First-principles data

At the r2SCAN shifted to the HSE06 gap level, TlPr(SeO3)2 in C2/c (remark: 4f levels left out) shows an onset of direct absorption at 1 per μm of 4.88 eV, a calculated onset above band gap of 0.04 eV, an onset of direct absorption at 10 per μm of 5.28 eV, a direct absorption at 589 nm of 0.00 per μm and an efficiency of an ideal solar cell 0.5 μm thick by direct absorption of 0.0 %.
According to r2SCAN shifted to the HSE06 gap, K2MgHF3 in Immm has an onset of direct absorption at 1 per μm of 7.20 eV, a calculated onset above band gap of 0.86 eV, an onset of direct absorption at 10 per μm of 7.82 eV, a direct absorption at 589 nm of 0.00 per μm and an efficiency of an ideal solar cell 0.5 μm thick by direct absorption of 0.0 %.
According to r2SCAN shifted to the HSE06 gap, NaHg2O2Cl in P6222 has an onset of direct absorption at 1 per μm of 4.31 eV, a calculated onset above band gap of 0.91 eV, an onset of direct absorption at 10 per μm of 4.66 eV, a direct absorption at 589 nm of 0.00 per μm and an efficiency of an ideal solar cell 0.5 μm thick by direct absorption of 0.1 %.
According to r2SCAN+rVV10 shifted to the HSE06 gap, TaBr5 in C2/m has an onset of direct absorption at 1 per μm of 3.07 eV, a calculated onset above band gap of 0.16 eV, an onset of direct absorption at 10 per μm of 3.18 eV, a direct absorption at 589 nm of 0.00 per μm and an efficiency of an ideal solar cell 0.5 μm thick by direct absorption of 3.9 %.
According to r2SCAN+rVV10 shifted to the HSE06 gap, (C4H8N10)Cl2·2H2O in P-1 has an onset of direct absorption at 1 per μm of 3.44 eV, a calculated onset above band gap of 0.07 eV, an onset of direct absorption at 10 per μm of 3.44 eV, a direct absorption at 589 nm of 0.00 per μm and an efficiency of an ideal solar cell 0.5 μm thick by direct absorption of 1.5 %.
At the r2SCAN+rVV10 shifted to the HSE06 gap level, LiTl(IO3)4 in P-1 shows an onset of direct absorption at 1 per μm of 3.82 eV, a calculated onset above band gap of 0.10 eV, an onset of direct absorption at 10 per μm of 4.32 eV, a direct absorption at 589 nm of 0.00 per μm and an efficiency of an ideal solar cell 0.5 μm thick by direct absorption of 0.3 %.
According to r2SCAN+U shifted to the HSE06 gap, CsZnMoF6 in Imma has an onset of direct absorption at 1 per μm of 4.96 eV, a calculated onset above band gap of 1.03 eV, an onset of direct absorption at 10 per μm of 7.38 eV, a direct absorption at 589 nm of 0.00 per μm and an efficiency of an ideal solar cell 0.5 μm thick by direct absorption of 0.0 %.
According to r2SCAN+rVV10 shifted to the HSE06 gap, C14H12Cl2Te2 in C2/c has an onset of direct absorption at 1 per μm of 3.23 eV, a calculated onset above band gap of 0.32 eV, an onset of direct absorption at 10 per μm of 4.03 eV, a direct absorption at 589 nm of 0.00 per μm and an efficiency of an ideal solar cell 0.5 μm thick by direct absorption of 3.1 %.
At the r2SCAN shifted to the HSE06 gap level, NaAgGa2S4 in I-4 shows an onset of direct absorption at 1 per μm of 3.07 eV, a calculated onset above band gap of 0.13 eV, an onset of direct absorption at 10 per μm of 3.93 eV, a direct absorption at 589 nm of 0.00 per μm and an efficiency of an ideal solar cell 0.5 μm thick by direct absorption of 3.9 %.
At the r2SCAN shifted to the HSE06 gap level, Mg3UN4 in I4/mmm shows an onset of direct absorption at 1 per μm of 3.55 eV, a calculated onset above band gap of 0.88 eV, an onset of direct absorption at 10 per μm of 3.63 eV, a direct absorption at 589 nm of 0.00 per μm and an efficiency of an ideal solar cell 0.5 μm thick by direct absorption of 1.4 %.
At the r2SCAN shifted to the HSE06 gap level, MgRh2SnO6 in R3 shows an onset of direct absorption at 1 per μm of 3.13 eV, a calculated onset above band gap of 0.08 eV, an onset of direct absorption at 10 per μm of 3.29 eV, a direct absorption at 589 nm of 0.00 per μm and an efficiency of an ideal solar cell 0.5 μm thick by direct absorption of 3.3 %.
At the r2SCAN shifted to the HSE06 gap level, K2Ce(NO3)6 in P21/c shows an onset of direct absorption at 1 per μm of 3.23 eV, a calculated onset above band gap of 0.02 eV, an onset of direct absorption at 10 per μm of 3.42 eV, a direct absorption at 589 nm of 0.00 per μm and an efficiency of an ideal solar cell 0.5 μm thick by direct absorption of 2.6 %.
At the r2SCAN shifted to the HSE06 gap level, Cs2Ca2NpO6 in C2/m shows an onset of direct absorption at 1 per μm of 5.28 eV, a calculated onset above band gap of 1.03 eV, an onset of direct absorption at 10 per μm of 5.38 eV, a direct absorption at 589 nm of 0.00 per μm and an efficiency of an ideal solar cell 0.5 μm thick by direct absorption of 0.0 %.
According to r2SCAN+rVV10 shifted to the HSE06 gap, RbSrMgBr5 in C2/c has an onset of direct absorption at 1 per μm of 5.61 eV, a calculated onset above band gap of 0.12 eV, an onset of direct absorption at 10 per μm of 6.48 eV, a direct absorption at 589 nm of 0.00 per μm and an efficiency of an ideal solar cell 0.5 μm thick by direct absorption of 0.0 %.
According to r2SCAN shifted to the HSE06 gap, CuMgV2O7 in P2/c has an onset of direct absorption at 1 per μm of 3.52 eV, a calculated onset above band gap of 0.03 eV, an onset of direct absorption at 10 per μm of 3.74 eV, a direct absorption at 589 nm of 0.00 per μm and an efficiency of an ideal solar cell 0.5 μm thick by direct absorption of 1.2 %.
According to r2SCAN shifted to the HSE06 gap, BaInF5 in P212121 has an onset of direct absorption at 1 per μm of 6.57 eV, a calculated onset above band gap of 0.04 eV, an onset of direct absorption at 10 per μm of 7.49 eV, a direct absorption at 589 nm of 0.00 per μm and an efficiency of an ideal solar cell 0.5 μm thick by direct absorption of 0.0 %.